Crystal, Symmetry, System, Functional, Remark, Result
hcp-Ru asymmetric 22° (10 -9 -1 7)/(5 -11 6 7) grain boundary with O impurities, -, "lowest-energy structure located, 6.75 solutes per nm²", r2SCAN meta-GGA, -, closest O-Ru approach 1.94 Å; mean net atomic charge of the O solutes from Bader analysis -0.95 e; mean atomic volume of the O solutes from Voronoi tessellation 11.4 Å^3
clean InP(110) slab, -, "reaction PH2C(CH3)3(g) → PHC(CH3)3* + H* (dissociative adsorption; PHC(CH3)3 goes to the In atom and H to the P atom) at two bonded surface atoms (bare In and bare P), computational cell spanning 1.47 nm^2", RPBE//r²SCAN+rVV10, not checked against measurements, E(pre-reaction complex) − E(surface) − E(gas-phase reactant) -0.27 eV; ΔE_rxn (separated reactants → product) -0.04 eV
stack of monoclinic HfO2(001) between Ti3AlC(001) electrodes, -, -, LAK, one small model of the interface, areal Bader electron transfer to the metal gate (positive = gate gains electrons) -2.55 per nm²
wurtzite AlN, P63mc, "Ru on Al's site, in its lowest form at each charge", DD-r²SCAN, not checked against measurements, "lowest principal elastic dipole moment at charge 0 (positive sign: defect expands the lattice) 0.7 eV; intermediate principal elastic dipole component, charge 0 (sign convention: positive = expansive) 7.0 eV; maximum eigenvalue of the elastic dipole tensor P_ij for q = 0 (positive = expansive) 12.7 eV"
"W(NtBu)2(NMe2)2 adsorbed on hydroxylated α-Al2O3(0001), with 15.3 bridging OH per nm²", -, "coverage 0.73 per nm², intact", r²SCAN+rVV10, -, surface distortion energy 0.01 eV; ΔE_def of the adsorbate 0.06 eV; interaction energy of adsorbate and substrate frozen in their adsorbed geometries -1.12 eV; E_c^nl contribution to E_ads -0.76 eV
benzene adsorbed on bare monoclinic WO3(001), -, "molecular adsorbate, areal density 0.92 nm⁻²", r²SCAN+rVV10, -, "electronic adsorption energy ΔE_ads, exothermic negative -0.60 eV"
"RhH(PF3)4(ads) → Rh(PF3)4(ads) + H(ads) on Si-terminated RhSi(011) (MnP type, axes b < a < c)", -, -, optB88-vdW//rev-vdW-DF2, this method puts whole depositions too far uphill, ΔE_r (each adsorbed species calculated separately) -0.87 eV
adsorbed C2 on Al/Rh-terminated RhAl(110), -, -, RPBE//rev-vdW-DF2, the same calculation in rev-vdW-DF2 missed its lab check, ΔE_f [CH4(g)/H2(g) reference] 4.37 eV
the aqueous cleavage of the Si-N bond of Si(NHSiH3)2F-NHSiH3 (a cluster model of silicon nitride) by water (helped by NH3), -, "3 further explicit waters, etchant at 1 mol/L, associative path", LC-ωPBE-D3(BJ)/SMD//B3LYP-D4, this method missed its lab check, "ΔG(separated reactants → reactant complex) at 25 °C 32.8 kJ/mol; ΔG at 25 °C from the separated reactants to the first transition state (Si–O bond formation with hydrogen transfer) 52.5 kJ/mol; relative Gibbs energy of intermediate 1 (adduct, 25 °C, separated reactants = 0) 18.2 kJ/mol; ΔG‡(TS2, H transfer) measured from the separated reactants at 25 °C 33.2 kJ/mol; Gibbs free energy of the second intermediate (adduct) relative to the separated reactants at 25 °C 15.2 kJ/mol; ΔG(TS3, Si–N cleavage) vs. separated reactants at 25 °C 21.0 kJ/mol"
cubic silicon carbide, F-43m, "aluminum replacing carbon at the intrinsic stacking fault on the (111) plane, q = -1, with respect to the same defect in the bulk on the polar fault's low-energy side", PBEsol on rescaled r²SCAN geometries (VASP), not checked against measurements; uncertain by about 0.01 eV from the potential step across the fault, "site energy at 0.3 Å from the fault center toward the anion face (hexagonal stacking) 0.133 eV; E_seg (hexagonal stacking, 2.2 Å from the fault midplane toward the cation face) 0.278 eV; relative energy of the site in a cubic-stacked layer 2.8 Å from the fault centre towards the anion-terminated face 0.018 eV"
the gas-phase dissociative ionization e⁻ + i-C3F7CN → CF3CF(CF2)CN⁺ + F + 2 e⁻, -, parent molecule: heptafluoroisobutyronitrile, r²SCAN-D4//ωB97X-D3(BJ), -, thermochemical reaction threshold ΔE(0 K) 14.37 eV
pair of neutral Zn and Ru atoms in vacuum, -, "interaction energy as a fraction of the bare internuclear repulsion, lowest state identified", scalar-relativistic r²SCAN, not checked against measurements, ratio of the interatomic potential to the unscreened nuclear Coulomb repulsion at 0.3 Å 0.132; ratio of the interatomic potential to the unscreened nuclear Coulomb repulsion at 0.35 Å 0.103; ratio of the interatomic potential to the unscreened nuclear Coulomb repulsion at 0.4 Å 0.0818; ratio of the interatomic potential to the unscreened nuclear Coulomb repulsion at 0.45 Å 0.0660; ratio of the interatomic potential to the unscreened nuclear Coulomb repulsion at 0.5 Å 0.0538; ratio of the interatomic potential to the unscreened nuclear Coulomb repulsion at 0.6 Å 0.0337
reaction of the OH⁻ anion with Ge(OH)2F–OGe(OH)3 (model compound for GeO2) that cleaves the Ge–O linkage in water, -, "with 3 extra explicit water molecules and 1 M etchant, via an associative route other than the lowest route identified", ωB97M-V/C-PCM//B3LYP-D4, this method missed its lab check, "ΔG‡(25 °C, largest rise from reactants or any earlier minimum) 79.0 kJ/mol"
"SrTiO3 (perovskite, 4 f.u. cell, 1 Ba in place of Sr)", -, "(001) film at -3% biaxial strain, space group Cmm2", r²SCAN+rVV10, not checked against measurements; for one orientation of the dopants, "total-energy difference (strained minus stress-free cell) 107.3 meV per formula unit; average biaxial stress (+ tensile, − compressive) -9.6 GPa"
a Si dangling bond (backed by two Ge and one O) near the interface of HfO2/SiO2 on Si0.75Ge0.25(001) strained to Si, -, "0.4 Å into the Si0.75Ge0.25 from interface 4, the lower (001) face of Si0.75Ge0.25 against SiO2, total charge 0, reaction: among the atoms of Si-Cl + H2O, a step that breaks Si-Cl and forms Si-O, Hf-Cl and Cl-H", RPBE, one path at one site in one model; a more direct path may be much lower; not checked against measurements, E(TS) w.r.t. isolated passivated site (q = 0) + gas-phase H2O 1.12 eV
cubic AlPt, P213, V_Al defect, PBEsol + dilute-defect thermodynamics with r²SCAN vibrations, the same calculation in r2SCAN missed its lab check on diffusion in compounds, log₁₀ of the thermal-equilibrium defect concentration per lattice site at 400 °C at exact stoichiometry -13.4; log10 of the equilibrium defect concentration per lattice site at 400 °C with 0.2 at.% excess Al -19.6; log10 of the equilibrium defect concentration per lattice site at 400 °C with 0.2 at.% excess Pt -9.1
cubic ruthenium monosilicide, Pm-3m, V_Ru defect, PBEsol + dilute-defect thermodynamics with r²SCAN vibrations, the same calculation in r2SCAN missed its lab check on diffusion in compounds, log₁₀ of the thermal-equilibrium defect concentration per lattice site at 400 °C at exact stoichiometry -5.7; log10 of the equilibrium defect concentration per lattice site at 400 °C with 0.2 at.% excess Ru -8.9; log10 of the equilibrium defect concentration per lattice site at 400 °C with 0.2 at.% excess Si -2.4
gas-phase abstraction Mo(PhEt)2 + H → Mo(cyclo[C(CHCH3)CHCHCHCHCH])(PhEt) + H2, -, PhEt: ethylbenzene, ωB97X-D3(BJ), -, reacting C-H bond length in reactant 1 1.10 Å; Mayer's bond order for the reacting carbon-hydrogen bond in the first-listed reactant 0.94; first reactant's Hirshfeld charge on molybdenum 0.24 e; q_Hirshfeld(C) at the reaction site in the first reactant -0.07 e
hydroxyl-covered monoclinic HfO2(-111) with OH densities of 2.3 nm⁻² (terminal) and 2.3 nm⁻² (bridging), -, "surface Hf atom (bonded to 7 O, and to Cl of the adsorbate; 2.0 Å below the adsorbate-free surface's top heavy atom) beside intact adsorbed Si2Cl6, adsorption density 0.76 nm⁻²", r²SCAN on r²SCAN+rVV10 geometries, "partly dissociated, with a bond stretched by over 18%; at best metastable, as a reacted form is lower", "ground-state q_Bader(Hf) 2.63 e; Q_Bader of Hf (final state, incl. core-hole charge) 2.75 e"
L10 PtZn, P4/mmm, -, PBEsol + Boltzmann transport, the same calculation in r2SCAN missed its lab check, "electron mean free path in the a direction at 295 K, as the ρλ product over the electron-phonon resistivity 36.0 nm; EMFP at 295 K, ∥ c (ρλ product / phonon-limited resistivity) 33.4 nm; electron mean free path along [100], weighted by contribution to the current, at 295 K 38.1 nm; electron mean free path along [001], weighted by contribution to the current, at 295 K 36.2 nm"
fluorinated bixbyite In2O3(111) with 3.4 F/nm², -, "reaction In* + 3 F* + H(Me2amd)(g) → In vacancy + InF2(Me2amd)(g) + HF(g) (Me2amd = N,N'-dimethylacetamidinate) at a top In atom (originally bonded to 3 O and 3 F), in-plane supercell area: 1.78 nm2", RPBE//r²SCAN+rVV10, r2SCAN+rVV10 missed its lab check on which materials etch, ΔE_rxn per atom removed (overall reaction) 3.37 eV
Ta in place of one Mo atom 0.7 Å below the stepped Mo(321) surface, -, -, RPBE on rescaled rev-vdW-DF2 geometries, the same calculation in rev-vdW-DF2 missed its lab check on pure metals, E_f(Ta_Mo) with respect to solid Ta and Mo -0.44 eV; segregation energy relative to the equivalent site 4.0 Å below the surface (negative if this site is favored) 0.05 eV
a Ge dangling bond (backed by three Ge) near the interface of GeO2 on Ge(001), -, 0.8 Å into the Ge from interface 1, HSE06 hybrid DFT, one site in one model, "net spin magnetic moment in charge state +1 0.00 μB; nearest-neighbour distance of the Ge atom (Ge–Ge), q = +1 2.387 Å; IAO partial charge on Ge (charge state +1) 0.23 e"
yttrium-doped wurtzite GaN (16.7% of cation sites), -, "(0001) growth plane, +1% biaxial strain, disorder represented by a single quasi-random Ga40Y8N48 supercell", DFT-LDA, the same calculation in r2SCAN+rVV10 missed its lab check, high-frequency dielectric constant perpendicular to the c axis 6.19; optical dielectric constant along the c-axis 6.24